| Compound | Space group | Theory | Result |
|---|---|---|---|
| SiSF₂ | Pnna | r2SCAN+rVV10 | hole effective mass along [010] 1.3 m0; effective hole mass parallel to a 1.7 m0; mh* (∥ c) 16 m0 |
| NdNiP | P6₃/mmc | r²SCAN | Nd 5d projected DOS at the Fermi level (states/eV per Nd atom) 0.97; Ni 3d projected DOS at the Fermi level (states/eV per Ni atom) 0.41; P 3p projected DOS at the Fermi level (states/eV per P atom) 0.21 |
| W₂Ni₃Si | P6₃/mmc | r²SCAN | Re(ε) at 633 nm 2.8; Im(ε) at 633 nm 27 |
| Bi₂ZnF₁₂ | P1̄ | HSE | calculated direct band gap 4.33 eV; calculated electronic band gap Eg with SOC included 4.33 eV; calculated min. direct gap (incl. SOC) 4.35 eV |
| Zr₄PtZn₃ | Pmm2 | r²SCAN | maximum ρλ over the transport axes 42.8 ×10⁻¹⁶ Ω m² |
| Ta₄Nb₂Au₃C₃ | C2/c | r²SCAN | avg. Bader vol. (Ta) 12.9 Å3; avg. Bader vol. (Nb) 12.8 Å3; avg. Bader vol. (Au) 22.3 Å3; avg. Bader vol. (C) 11.1 Å3 |
| BaRh(PO₄)₂ | C2/m | HSE | calculated direct band gap 1.22 eV |
| RuRh₂Pd | R3̄m | r²SCAN | EFG tensor eigenvalue Vzz for Ru 1.78 ×10²¹ V/m²; asymmetry parameter of the electric field gradient at Ru 0.00; magnitude of the Ru quadrupole coupling constant 19.8 MHz; maximum ruthenium nuclear quadrupole resonance (NQR) frequency 5.95 MHz; EFG tensor eigenvalue Vzz for Rh 1.81 ×10²¹ V/m²; asymmetry parameter of the electric field gradient at Rh 0.00 |
| CeCoH₆ | R3̄m | r²SCAN | ab-plane effective electron mass 0.92 m0; effective mass of electrons along the crystallographic c axis 0.95 m0 |
| Y₅Ir₄In | P4/mmm | r²SCAN | maximum ρλ over the transport axes 21.1 ×10⁻¹⁶ Ω m² |
| SrCaAuSi₃ | Fmmm | r²SCAN | avg. Bader vol. (Sr) 18.6 Å3; avg. Bader vol. (Ca) 14.6 Å3; avg. Bader vol. (Au) 30.1 Å3; avg. Bader vol. (Si) 23.8 Å3 |
| NaBiS₂ (sodium bismuth sulfide) | R3̄m | r2SCAN shifted to the HSE06 gap | n(0) 2.87; optical permittivity ε_opt 8.22; index of refraction n for 589 nm light 3.22; optical anisotropy Δn in the long-wavelength limit 0.225; 589 nm birefringence 0.326; direct optical absorption onset E_onset at 1 μm⁻¹ 2.56 eV |
| α-MnB₂O₄ | - | r2SCAN+U | stiffness matrix element C11 231 GPa; stiffness matrix element C12 73.3 GPa; stiffness matrix element C13 141 GPa; stiffness matrix element C22 353 GPa; stiffness matrix element C23 129 GPa; stiffness matrix element C33 383 GPa |
| La₁₅Ge₉O | P6₃mc | r²SCAN | net magnetization 0.11 μ_B/atom |
| Y8P3Te3Se | R-3m | r2SCAN+rVV10 | unscreened Drude ħω_p 2.30 eV; minimum unscreened plasma energy over polarizations 1.55 eV; position of the lowest plasmon resonance 16.09 eV; solar absorptance at zero transmittance 58 %; T_lum (film thickness 10 nm) 55 %; hyperbolic window width 0.00 eV |
| HfFeZn₂ | Cmcm | r²SCAN | 5d orbital population per Hf atom (occupied states) 3.5; DOS-weighted average of E − EF over occupied Hf 5d states -2.07 eV; 3d orbital population per Fe atom (occupied states) 6.8; DOS-weighted average of E − EF over occupied Fe 3d states -2.47 eV; 3d orbital population per Zn atom (occupied states) 9.9; DOS-weighted average of E − EF over occupied Zn 3d states -7.38 eV |